{"formula": "amorphous indium gallium zinc oxide with an atomic ratio of In:Ga:Zn = 4:1:1", "case": "O atom (bonded to 2 In and 1 Ga at 1.95 to 2.21 Å), pristine, quenched model 1", "xc": "LAK on r2SCAN geometries", "remark": "such values missed their lab check; a learned potential made the glass; the sign means little, as η is near 1", "¹⁷O QCC (C_Q) [MHz]": -3.26}
{"formula": "a-InGaZnO4 model prepared by cooling at 270 K/ps", "case": "O atom (bonded to 2 Ga and 1 Zn; 3.69 Å from the defect) at interstitial H (charge +1; as a hydroxyl; nearest metals Ga at 2.5 Å, In at 2.7 Å, Zn at 3.0 Å, In at 3.2 Å and Ga at 3.6 Å)", "xc": "DFT (r2SCAN)", "remark": "such values missed their lab check; a learned potential made the glass", "¹⁷O QCC (C_Q) [MHz]": 4.59, "quadrupole asymmetry parameter η": 0.36}
{"formula": "amorphous In-Ga-Zn oxide (In:Ga:Zn = 2:1:1)", "case": "O atom (bonded to 1 In, 1 Ga and 1 Zn; to 2 In, 1 Ga and 1 Zn without the defect; 1.93 Å from the defect) at an O vacancy holding two H (charge +2; as one H on metal and a hydroxyl; the missing O was bonded to 2 In and 2 Zn; nearest metals Zn at 1.9 Å, In at 2.2 Å, In at 2.2 Å, Zn at 2.6 Å and Zn at 3.5 Å)", "xc": "LAK on r2SCAN geometries", "remark": "such values missed their lab check; a learned potential made the glass; the sign means little, as η is near 1", "¹⁷O QCC (C_Q) [MHz]": -3.37}
{"formula": "amorphous indium gallium zinc oxide with an atomic ratio of In:Ga:Zn = 2:3:1", "case": "O atom (bonded to 3 Ga; 3.38 Å from the defect) at interstitial H (charge -1; as H on metal; nearest metals Zn at 1.6 Å, Ga at 2.6 Å, Ga at 2.7 Å, Ga at 3.1 Å and Ga at 3.1 Å)", "xc": "DFT (r2SCAN)", "remark": "such values missed their lab check; a learned potential made the glass; usually not the lowest form at this charge", "¹⁷O QCC (C_Q) [MHz]": 4.25, "quadrupole asymmetry parameter η": 0.60}
{"formula": "a-Ga2O3", "case": "O atom (bonded to 4 Ga at 1.84 to 2.25 Å), pristine, quenched model 2", "xc": "HSE06 on r2SCAN geometries", "remark": "such values missed their lab check; a learned potential made the glass", "¹⁷O QCC (C_Q) [MHz]": 4.47}
{"formula": "amorphous In-Ga-O with In:Ga = 3:1", "case": "O atom (bonded to 3 In; 3.70 Å from the defect) at interstitial H (charge -1; as H on metal; nearest metals In at 1.8 Å, In at 2.0 Å, Ga at 2.4 Å, In at 2.9 Å and In at 3.5 Å)", "xc": "LAK on r2SCAN geometries", "remark": "such values missed their lab check; a learned potential made the glass; usually not the lowest form at this charge; includes a lasting rearrangement of the glass", "¹⁷O QCC (C_Q) [MHz]": 5.60}
{"formula": "amorphous indium gallium zinc oxide with an atomic ratio of In:Ga:Zn = 3:1:2", "case": "O atom (bonded to 1 In, 1 Ga and 2 Zn at 1.92 to 2.22 Å), pristine, quenched model 6", "xc": "r2SCAN with semicore states", "remark": "such values missed their lab check; a learned potential made the glass", "¹⁷O QCC (C_Q) [MHz]": 3.09}
{"formula": "amorphous In-Zn-O with In:Zn = 2:1", "case": "O atom (bonded to 4 In; 3.42 Å from the defect) at interstitial H (charge -1; as a hydroxyl; nearest metals In at 2.3 Å, Zn at 2.3 Å, In at 2.4 Å, In at 2.5 Å and In at 2.9 Å)", "xc": "LAK on r2SCAN geometries", "remark": "such values missed their lab check; a learned potential made the glass; it may ionize in a larger cell; metals trap two of the electrons, and in HSE06 such forms are almost never as stable as charge +1; includes a lasting rearrangement of the glass", "¹⁷O QCC (C_Q) [MHz]": -2.16}
{"formula": "amorphous indium gallium zinc oxide with an atomic ratio of In:Ga:Zn = 3:2:1", "case": "O atom (bonded to 2 Ga and 2 Zn; 3.43 Å from the defect) at interstitial H (charge -1; as H on metal; nearest metals In at 1.7 Å, Zn at 2.8 Å, In at 3.1 Å, Ga at 3.2 Å and Ga at 3.2 Å)", "xc": "LAK on r2SCAN geometries", "remark": "such values missed their lab check; a learned potential made the glass; usually not the lowest form at this charge", "¹⁷O QCC (C_Q) [MHz]": -3.09}
{"formula": "amorphous indium gallium zinc oxide with an atomic ratio of In:Ga:Zn = 10:1:1", "case": "O atom (bonded to 4 In; 2.96 Å from the defect) (the lower in coupling of 2 such) at an O vacancy (charge 0; the missing O was bonded to 3 In; nearest metals In at 1.7 Å, In at 2.1 Å, In at 2.1 Å, In at 3.1 Å and In at 3.6 Å)", "xc": "DFT (r2SCAN)", "remark": "such values missed their lab check; a learned potential made the glass; the sign means little, as η is near 1", "¹⁷O QCC (C_Q) [MHz]": -1.36, "quadrupole asymmetry parameter η": 0.96}
{"formula": "amorphous indium gallium zinc oxide with an atomic ratio of In:Ga:Zn = 5:1:3", "case": "O atom (bonded to 3 In and 1 Zn at 1.90 to 2.29 Å), pristine, quenched model 2", "xc": "r2SCAN with semicore states", "remark": "such values missed their lab check; a learned potential made the glass; the sign means little, as η is near 1", "¹⁷O QCC (C_Q) [MHz]": 2.16}
{"formula": "amorphous Ga-Zn-O with Ga:Zn = 5:1", "case": "O atom (of a hydroxyl; neighbours Ga at 1.96 Å (which has 5 O), Ga at 2.02 Å (5 O), Ga at 2.30 Å (5 O); H at 0.974 Å; 0.97 Å from the defect) at interstitial H (charge -1; as a hydroxyl; nearest metals Ga at 2.5 Å, Ga at 2.6 Å, Ga at 2.6 Å, Ga at 2.7 Å and Ga at 2.8 Å)", "xc": "DFT (r2SCAN)", "remark": "such values missed their lab check; a learned potential made the glass; metals trap two of the electrons, and in HSE06 such forms are almost never as stable as charge +1", "¹⁷O QCC (C_Q) [MHz]": -6.89, "quadrupole asymmetry parameter η": 0.35}
{"formula": "amorphous indium gallium zinc oxide with an atomic ratio of In:Ga:Zn = 1:4:1", "case": "O atom (bonded to 3 Ga and 1 Zn; 3.07 Å from the defect) at interstitial H (charge -1; as a hydroxyl; nearest metals Ga at 2.4 Å, Zn at 2.5 Å, Zn at 2.5 Å, Ga at 2.8 Å and In at 3.0 Å)", "xc": "DFT (r2SCAN)", "remark": "such values missed their lab check; a learned potential made the glass; it may ionize in a larger cell; metals trap two of the electrons, and in HSE06 such forms are almost never as stable as charge +1", "¹⁷O QCC (C_Q) [MHz]": 3.32, "quadrupole asymmetry parameter η": 0.31}
{"formula": "amorphous indium gallium zinc oxide with an atomic ratio of In:Ga:Zn = 1:1:2", "case": "O atom (bonded to 2 In and 2 Zn; 2.69 Å from the defect) at interstitial H (charge +1; as a hydroxyl; nearest metals Ga at 2.4 Å, Zn at 2.5 Å, Zn at 2.6 Å, Zn at 2.8 Å and Ga at 2.9 Å)", "xc": "HSE06 on r2SCAN geometries", "remark": "such values missed their lab check; a learned potential made the glass", "¹⁷O QCC (C_Q) [MHz]": -2.02}
{"formula": "amorphous In-Ga-O with In:Ga = 1:5", "case": "O atom (bonded to 1 In and 2 Ga at 1.86 to 2.05 Å), pristine, quenched model 1", "xc": "LAK on r2SCAN geometries", "remark": "such values missed their lab check; a learned potential made the glass", "¹⁷O QCC (C_Q) [MHz]": 5.21}
{"formula": "amorphous In-Ga-Zn oxide (In:Ga:Zn = 4:2:3)", "case": "O atom (bonded to 1 Ga and 2 Zn at 1.82 to 1.96 Å), defect-free, quenched sample 4", "xc": "HSE06 on r2SCAN geometries", "remark": "such values missed their lab check; a learned potential made the glass", "¹⁷O QCC (C_Q) [MHz]": 5.97}